With DFT (PBE), we obtain for NbVO5 (Pmn21) a mh* (harmonic average over directions) of 2.408 m₀.
Calculations on Pb2BiTaO6 (Amm2) with GLLB-SC yield a mh* (harmonic average over directions) of 0.755 m₀.
Calculations on SiO2 (C2/c) (+0.8% biaxial strain in the (010) plane) with DFT (PBE) yield a longest O–neighbour distance in the first coordination sphere of 1.638 angstrom and a lattice strain Δd/d0 of the (010) planes of 0.291 %.
With rev-vdW-DF2, we obtain for MoSeTe (P-6m2) (remark: without LO-TO splitting) an ω_max(Γ) of 330 cm-1.
With EAM (force field), we obtain for NiW2 (Fm-3m) (remark: doubtful: the cell is unstable against strain in DFT) a Voigt–Reuss–Hill shear modulus of 40.31 GPa, a VRH-averaged elastic modulus E of 113.1 GPa, a C11 of 252.5 GPa, a C12 of 165.0 GPa, a C44 of 38.17 GPa and a Poisson's ratio (Hill) of 0.403.
Calculations on HfOs (Pm-3m) (+2% biaxial strain in the (111) plane, other dimensions held) with DFT (PBE) yield a DOS within ~0.2 eV of EF of 0.137 states/eV per atom, a ΔE vs. the undeformed cell of 21.26 meV atom⁻¹ and an average of the two in-plane principal stresses (tension taken as positive) of 9.521 GPa.
Calculations on W2Zr2Se7Te (P3m1) with vdW-DF-C09 (remark: doubtful: it includes the strain energy of another functional's geometry) yield a formation energy from the elements of -0.76 eV atom⁻¹.
With PET-OMat-S (machine-learned potential), we obtain for K2PdAs2 (Cmcm) a formation energy from the elements of -0.49 eV atom⁻¹.
Calculations on PtLiSi (F-43m) (biaxially strained by +2% in the (001) plane) with MACE-MPA-0 (machine-learned potential) yield a ΔE vs. the undeformed cell of 3.155 meV atom⁻¹ and an average of the two in-plane principal stresses (tension taken as positive) of 1.660 GPa.
With DFT (PBE), we obtain for L12 LaPb3 (Pm-3m) a Voigt–Reuss–Hill shear modulus of 20.75 GPa, a VRH-averaged elastic modulus E of 54.34 GPa, a C11 of 66.57 GPa, a C12 of 37.86 GPa, a C44 of 26.57 GPa and a Poisson's ratio (Hill) of 0.309.
Calculations on FeGe3SeSTe2 (Pm) with RPBE (remark: not the ground state) yield a net magnetization of 0.50 μ_B/atom.
With GW (G0W0@PBE), we obtain for anatase-type SnO2 (I41/amd) a theoretical band gap Eg of 3.12 eV. Experimentally, SnO2 (rutile, P42/mnm) has a band gap of 3.7 eV.